formula & system & functional & remark & result \\
\hline
bare bixbyite In2O3(111) surface & ligand transfer O* + COF2 → O-COF* + F*, which hands F to a top In atom (originally bonded to 5 O), cell area 1.78 nm² & rev-vdW-DF2//r2SCAN+rVV10 & not checked against measurements; the ligand ends on another atom & E_rxn at the lowest-energy site found, separated reactants → product -2.17 eV \\
underdense amorphous InGaZnO4 of density 5.53 g/cm³ & In atom (bonded to 6 O; 3.04 Å from the defect) at interstitial H (charge +1; as a hydroxyl; nearest metals Zn at 2.4 Å, Ga at 2.5 Å, Ga at 2.5 Å, In at 2.6 Å and In at 3.0 Å) & HSE06 on r2SCAN geometries & such values missed their lab check, which had only other elements; a learned potential made the glass & ¹¹⁵In quadrupolar coupling constant C_Q 154 MHz \\
Al substituting for Co at the coincidence interface of Si-terminated CoSi2(111) with N-terminated WC-type TaN(0001) & one solute atom per 0.86 nm², matched at 7:12 surface cells, rotated by 10.9°, TaN strained by -2.2% and -2.2% & PBEsol & the same calculation in r2SCAN missed its lab check; an idealized interface, with no sites tried inside the TaN; a lower structure may exist; the clean interface may be only metastable; the conductor would break within itself first; the fracture surfaces are metastable & change in Griffith work of interfacial separation per solute atom (Rice-Wang, negative if embrittling), solute on the TaN fracture surface -0.83 eV \\
gas-phase dissociative ionization e⁻ + ScCl2(OMe) → ScCl2 + OCH3⁺ (rearranged) + 2 e⁻ & - & B2GP-PLYP-D3(BJ)//ωB97X-D3(BJ) & not checked against measurements & thermodynamic threshold energy at 0 K 12.47 eV \\
bare Cu(111) substrate & ordered monolayer of the amine C10H6F17N (R-NH2 → RNH2*, R = 1H,1H,2H,2H-perfluorodecyl), packing density 3.04 molecules/nm², 1 per supercell & optB88-vdW on rev-vdW-DF2 geometries & this kind of calculation missed its lab check; such changes were mostly too negative; noisy by about 0.05 eV & ΔWF upon coating -1.17 eV \\
free-standing (100) slab of antipolar orthorhombic (Pbca) HfO2 with 6 cation layers & 2 O replaced with 2 NH per face per 26 Å² surface unit cell, indices based on a 10.0 × 5.2 × 5.0 Å unit cell & r2SCAN on r2SCAN+rVV10 geometries & not checked against measurements; sensitive to the arrangement of H & vacuum-level difference ΔE_vac between the two sides (absolute value) 0.00 eV \\
single Ti atom on freestanding 1H-NbS2 monolayer with an S divacancy formed by removing the top and bottom S atoms of one column & - & rev-vdW-DF2 & the same calculation in r2SCAN+rVV10 missed its lab check & relative energy of the permeation transition state (reference: isolated atom) -4.47 eV; saddle-point energy for Ti permeation through the sheet, relative to bulk Ti 0.92 eV; energy of the penetration transition state referenced to the adatom on the pristine sheet 2.58 eV \\
gaseous AlH2(iPr-amd) & 10 Pa in 100 Pa of N2, iPr-amd: N,N'-diisopropylacetamidinate & unimolecular rate theory on r2SCAN-D4//PBE0-D3(BJ) & the same calculation in ωB97M-V missed its lab check on main-group rates; a structure keeps a stray imaginary mode & log10 of an upper bound on the total one-step unimolecular decomposition rate in s⁻¹ at 100 °C -16.2; log10 of an upper bound on the total one-step unimolecular decomposition rate in s⁻¹ at 200 °C -10.0; log10 of an upper bound on the total one-step unimolecular decomposition rate in s⁻¹ at 300 °C -5.8; log10 of an upper bound on the total one-step unimolecular decomposition rate in s⁻¹ at 400 °C -2.2; temperature at which the upper bound on the total single-step unimolecular decomposition rate constant reaches 0.01 s⁻¹ 405 °C \\